Mg6AuGa (I4/mmm, No. 139) by OFR2 => density of states within about 0.2 eV of the Fermi level 0.339 states/eV per atom
ZrN (P-62m), +2.4% biaxial strain in the (0001) plane by DFT-PBEsol => density of states within about 0.2 eV of the Fermi level 0.679 states/eV per atom, energy relative to the unstrained cell 20.90 meV/atom, mean in-plane stress, positive in tension 10.53 GPa
Bi3Sb2Se (P-3m1, No. 164), at the lattice parameters of Bi3Sb2Te by HSEsol => density of states within about 0.2 eV of the Fermi level 0.578 states/eV per atom
Hf2AgCu (P4/mmm) by DFT-r2SCAN => density of states within about 0.2 eV of the Fermi level 1.010 states/eV per atom, mean Fermi velocity 4.216 10⁵ m/s, Drude plasma energy (mean over directions) 5.813 eV, Drude plasma energy (in the basal plane) 6.256 eV, Drude plasma energy (along c) 4.806 eV, resistivity times mean free path, ρλ (mean over directions) 7.162 10⁻¹⁶ Ω m²
PtNi4 (I4/m, No. 87) by N12 => density of states within about 0.2 eV of the Fermi level 1.531 states/eV per atom, spin polarisation near the Fermi level -75.50 %, largest spin moment on one atom 0.601 μB
Mn2InSn (P4/mmm, No. 123) by WC (remark: not the ground state) => density of states within about 0.2 eV of the Fermi level 0.721 states/eV per atom, mean Fermi velocity 3.210 10⁵ m/s, spin polarisation near the Fermi level -4.72 %, largest spin moment on one atom 2.856 μB
TiCu4 (I4/m, No. 87) by DFT-r2SCAN => density of states within about 0.2 eV of the Fermi level 0.485 states/eV per atom, Drude plasma energy (mean over directions) 3.255 eV, Drude plasma energy (in the basal plane) 2.839 eV, Drude plasma energy (along c) 3.957 eV, resistivity times mean free path, ρλ (mean over directions) 19.30 10⁻¹⁶ Ω m², resistivity times mean free path, ρλ (in the basal plane) 26.59 10⁻¹⁶ Ω m²
Z-phase NbCrN, shear strain of +1.5% between the [100] and [001] directions by LAK => density of states within about 0.2 eV of the Fermi level 0.366 states/eV per atom
TiAgCuSn (F-43m, No. 216) by DFT-PBEsol => density of states within about 0.2 eV of the Fermi level 1.002 states/eV per atom, mean Fermi velocity 2.275 10⁵ m/s, elastic constant C11 122.5 GPa, elastic constant C12 124.5 GPa, elastic constant C44 49.85 GPa
ordered Sn0.9Si0.1 (R3m, No. 160), (0001) plane strained biaxially by +3%, remaining dimensions unchanged by r2SCAN+SOC => density of states within about 0.2 eV of the Fermi level 0.052 states/eV per atom
LuTi2InC (P4/mmm), on the lattice of ScTi2InC by SOGGA => density of states within about 0.2 eV of the Fermi level 0.621 states/eV per atom
Cr3SnGe2 (P6/mmm, No. 191) by TM => density of states within about 0.2 eV of the Fermi level 0.849 states/eV per atom